Calculated properties

NaCaBN2 (space group No. 119) by N12 -> mean electron mass 0.54 electron masses
ordered Cd0.75Hg0.25S0.75Se0.25 (space group No. 6) by HSE12s -> bulk modulus 58 GPa
A15 trichromium silicide, -3.6% equibiaxial strain in (110), other strain components zero by r²SCAN -> mean distance to the nearest neighbour 2.244 Å, shortest distance from Si to its first shell of neighbours 2.424 Å, longest distance from Si to its first shell of neighbours 2.492 Å
LaTi2Ga2 (space group I4/mmm) by r²SCAN -> net moment 0.48 μB per atom
Zr4CN (space group Cmmm), +1% biaxial strain in the (010) plane by HSE06 -> density of states within about 0.2 eV of the Fermi level 0.429 states/eV per atom, energy relative to the unstrained cell 4.055 meV/atom, mean in-plane stress, positive in tension 3.853 GPa
Nb2Os3Sn2 (space group No. 160) by MACE-MPA-0 (machine-learned potential) -> elastic constant C44 55.20 GPa, Poisson's ratio (Hill average) 0.364, longitudinal speed of sound in a polycrystal 4.826 km/s, transverse speed of sound in a polycrystal 2.233 km/s, elastic Debye temperature 286.9 K
ordered Sc0.2Ga0.8N (space group No. 87) by PBEsol -> energy of formation -0.52 eV per atom
Cu2CdGeS2Te2 (space group No. 42) by HSE06 -> computed smallest direct gap 0.835 eV
PbCl4 (space group C2/c), at 3 GPa by rVV10 -> lowest optical phonon at the zone centre (negative if imaginary) 38.09 cm⁻¹
ordered MgScMo0.5W0.5O4 (space group No. 12) by r²SCAN+D3(BJ) (remark: not the ground state; doubtful) -> hole mass (harmonic mean over directions) 1.562 m_e
MnPdO4 (space group No. 2) by rVV10 -> volume 11.2 Å³ per atom
ScCuSi (space group No. 194), ε_biax = -0.8% in the (0001) plane by r²SCAN-L -> density of states within about 0.2 eV of the Fermi level 0.419 states/eV per atom, energy relative to the unstrained cell 1.180 meV/atom, mean in-plane stress, positive in tension -1.873 GPa
Ti2WRh3 (space group P4/mmm) by PBEsol -> energy of formation -0.52 eV per atom
Cs2PdH6 (space group No. 225) by LDA -> bulk modulus 16 GPa
HfGeSe4 (space group I41/a), +2.4% uniaxial strain along [100] by r²SCAN (remark: without LO-TO splitting) -> top optical phonon 246 cm⁻¹
PbTiO3 (space group Pnma), on the lattice of CaTiO3 by PBEsol -> highest zone-centre vibration of the computed cell 900.4 cm⁻¹